At the DFT-r2SCAN level, the (20-1) surface of Lu2Ge2O7 (space group C2/m) shows a surface energy per unit area of 1.1 J m-2. According to r2SCAN+rVV10, Rh2O3 (space group R-3c) has a shear modulus G of 112 GPa and a Young's modulus E of 294 GPa. At the DFT-r2SCAN level, CuAgBaGeS4 (space group I-4) shows a clamped-ion permittivity ε∞ computed with the r2SCAN functional of 6.41. At the DFT-r2SCAN level, BaMo3O10 (barium trimolybdate) (space group P2_1/c) shows a density ρ of 5.00 g cm⁻³, a decomposition energy (negative if stable) of 6 meV per atom and a cohesive energy of the solid of 5.74 eV per atom. According to DFT-r2SCAN, La8Pd9Se12 (space group I-42d) has an incompressibility of 74 GPa. At the DFT-HSE06 level, Rb2TaNbO6 (space group P4mm) shows a computed smallest direct gap of 3.19 eV and a computed Eg (with SOC) of 3.16 eV. According to r2SCAN+rVV10, the (010) surface of Cs2Rb2PdTe2Cl2 (space group Cmcm) has a surface energy per unit area of 0.4 J m-2. At the r2SCAN (on a learned potential's structures, which DFT didn't relax again where its forces were small, with any size correction from that potential's own relaxations) level, Ga2SiO5 (space group Pnnm) (ion: Cu, by: interstitial, directions: 1) shows a migration energy Em of Cu_i along the easiest route of 2.49 eV.